{"formula": "N_Si associated with H near the interface between SiO₂ and Si(001), model 2", "case": "distance from interface 1 into the amorphous SiO₂: 0.8 Å", "xc": "HISS", "remark": "one site in one model; shallow levels aren't counted; includes a wider rearrangement of the stack; its depth differs with its charge", "stable charge q for EV ≤ EF ≤ EC of Si [e]": 0.00}
{"formula": "O vacancy near the interface of Hf₀.₅Zr₀.₅O₂/SiO₂ on Si(001)", "case": "0.2 Å into the Si from interface 4, the lower (001) face of Si against SiO2, at a site bonded to 2 Si", "xc": "TASK", "remark": "one site in one model; shallow levels aren't counted", "stable charge q for EV ≤ EF ≤ EC of Si [e]": 0.00}